In2Te3O9 (Pnma); r2SCAN meta-GGA; average electron effective mass: 2.70 m₀
C6H16F2N4O2 (P1); r²SCAN+rVV10; average electron effective mass: 21.00 m₀
VCa7N6 (Pbcn); r2SCAN meta-GGA; average electron effective mass: 5.40 m₀
NpO2H2Cl (P21/m); r2SCAN meta-GGA; average electron effective mass: 40.00 m₀
Cr4CoMgO8 (F-43m); r²SCAN+U; average electron effective mass: 2.70 m₀
Na7O2BrCl2 (I4/mmm); r2SCAN meta-GGA; average electron effective mass: 0.39 m₀
ZnCs2O2 (P21/c); r2SCAN meta-GGA; average electron effective mass: 0.42 m₀
AgMg2AlS4 (I-42m); r2SCAN meta-GGA; average electron effective mass: 0.27 m₀